Calculated properties

Formula; System; Functional; Remark; Result
O vacancy plus 2 F near the a-SiO2/a-InGaZnO4 heterointerface, model 2; 1.2 Å from interface 1 on the amorphous InGaZnO4 side; DFT-HSE06; "one site in one model; the defect moves or rebonds away from this site; a nearby site is lower; a lower structure may be missing; not checked against measurements"; "binding energy against dissociation into 2 free F atoms (positive = bound), at EF = EV of amorphous InGaZnO4 3.56 eV; energy required to remove 2 F as free atoms, with EF at the mid-gap of amorphous InGaZnO4 6.18 eV; binding energy of 2 F relative to free atoms (positive = bound), with the Fermi level at the conduction band minimum of amorphous InGaZnO4 8.80 eV"
O-deficient site (V_O) with 2 F added, close to the a-HfO2/a-In2O3 interface; 1.0 Å from interface 1 on the amorphous HfO2 side; HISS; "one site in one model; a lower structure may be missing; not checked against measurements"; "binding energy against dissociation into 2 free F atoms (positive = bound), at EF = EV of amorphous In2O3 4.01 eV; energy required to remove 2 F as free atoms, with EF at the mid-gap of amorphous In2O3 6.97 eV; binding energy of 2 F relative to free atoms (positive = bound), with the Fermi level at the conduction band minimum of amorphous In2O3 9.93 eV"
O-deficient site (V_O) with 2 F added, close to the a-Al2O3/a-InGaZnO4 interface; 0.4 Å from interface 2 on the amorphous Al2O3 side; DFT-r2SCAN; "one site in one model; includes a wider rearrangement of the stack; not checked against measurements"; total energy gain from adding 2 free F atoms, charge state 0 throughout 11.21 eV
an O vacancy with added 2 F near the interface of amorphous Al2O3 on amorphous In3GaZn2O8; 6.7 Å into the amorphous In3GaZn2O8 from interface 2; DFT-r2SCAN; "one site in one model; not checked against measurements"; total energy gain from adding 2 free F atoms, charge state 0 throughout 8.94 eV
an O vacancy with added 2 F near the interface of amorphous Al2O3 on bixbyite In2O3(001); 0.1 Å into the amorphous Al2O3 from interface 1; DFT-r2SCAN; "one site in one model; includes a wider rearrangement of the stack; not checked against measurements"; total energy gain from adding 2 free F atoms, charge state 0 throughout 9.98 eV
an O vacancy with added 2 F near the interface of amorphous HfO2 on monolayer WSe2; 2.0 Å into the amorphous HfO2 from interface 1; HSE06+D3(BJ); "one site in one model; not checked against measurements"; total energy gain from adding 2 free F atoms, charge state 0 throughout 12.95 eV
an O vacancy with added 2 F near the interface of amorphous HfO2 on amorphous InGaZn4O7; 0.2 Å into the amorphous HfO2 from interface 1; DFT-r2SCAN; "one site in one model; the defect moves or rebonds away from this site; a lower structure may be missing; not checked against measurements"; "binding energy against dissociation into 2 free F atoms (positive = bound), at EF = EV of amorphous InGaZn4O7 4.69 eV; energy required to remove 2 F as free atoms, with EF at the mid-gap of amorphous InGaZn4O7 6.02 eV; binding energy of 2 F relative to free atoms (positive = bound), with the Fermi level at the conduction band minimum of amorphous InGaZn4O7 7.34 eV"
O vacancy with added 2 F near the interface of amorphous Al2O3 on β-Ga2O3(-201); 1.1 Å from interface 1 on the amorphous Al2O3 side; DFT-r2SCAN; "one site in one model; a lower structure may be missing; not checked against measurements"; "binding energy (positive if bound) relative to 2 free F atoms (Fermi level at the VBM of β-Ga2O3) 6.32 eV; binding energy (positive if bound) relative to 2 free F atoms (Fermi level at mid-gap of β-Ga2O3) 9.34 eV"
an O vacancy with added 2 F near the interface of amorphous HfO2 on amorphous InGaZnO4; 0.0 Å into the amorphous HfO2 from interface 1; DFT-HSE06; "one site in one model; includes a wider rearrangement of the stack; a lower structure may be missing; not checked against measurements"; "total energy gain from adding 2 free F atoms, charge state +2 throughout 5.91 eV; binding energy against dissociation into 2 free F atoms (positive = bound), at EF = EV of amorphous InGaZnO4 5.91 eV; energy required to remove 2 F as free atoms, with EF at the mid-gap of amorphous InGaZnO4 5.91 eV; binding energy of 2 F relative to free atoms (positive = bound), with the Fermi level at the conduction band minimum of amorphous InGaZnO4 7.65 eV"
O-deficient site (V_O) with 2 F added, close to the a-HfO2/a-In3GaZn2O8 interface; 0.1 Å from interface 1 on the amorphous HfO2 side; HISS; "one site in one model; a lower structure may be missing; not checked against measurements"; "binding energy against dissociation into 2 free F atoms (positive = bound), at EF = EV of amorphous In3GaZn2O8 4.25 eV; energy required to remove 2 F as free atoms, with EF at the mid-gap of amorphous In3GaZn2O8 6.58 eV; binding energy of 2 F relative to free atoms (positive = bound), with the Fermi level at the conduction band minimum of amorphous In3GaZn2O8 9.77 eV"
O vacancy with added 2 F near the interface of HfO2 on Si(001); 0.3 Å into the amorphous HfO2 from interface 1, the upper (001) face of Si against HfO2; DFT-HSE06; "one site in one model; the defect moves or rebonds away from this site; a nearby site is lower; not checked against measurements"; "total energy gain from adding 2 free F atoms, charge state 0 throughout 9.68 eV; binding energy (positive if bound) relative to 2 free F atoms (Fermi level at the VBM of Si) 9.68 eV; binding energy (positive if bound) relative to 2 free F atoms (Fermi level at mid-gap of Si) 9.68 eV; binding energy (positive if bound) relative to 2 free F atoms (Fermi level at the CBM of Si) 9.68 eV"
O-deficient site (V_O) with 2 F added, close to the a-HfO2/a-InGa3Zn2O8 interface; 2.5 Å from interface 1 on the amorphous InGa3Zn2O8 side; DFT-r2SCAN; "one site in one model; not checked against measurements"; total energy gain from adding 2 free F atoms, charge state 0 throughout 9.15 eV
S vacancy with added 2 F near the interface of amorphous SiO2 on monolayer MoS2; interface 1, 1.5 Å deep in the monolayer MoS2; HISS; "one site in one model; a nearby site is lower; a lower state of another sort isn't counted; includes a wider rearrangement of the stack; the defect moves or rebonds away from this site; not checked against measurements"; binding energy (positive if bound) relative to 2 free F atoms (Fermi level at the CBM of monolayer MoS2) 7.03 eV